Calculated properties

[r2SCAN] GaVO4 in I-4, tetragonal: density ρ = 2.63 g/cm³, formation energy with respect to competing phases = 37 meV atom⁻¹, energy of cohesion = 5.44 eV atom⁻¹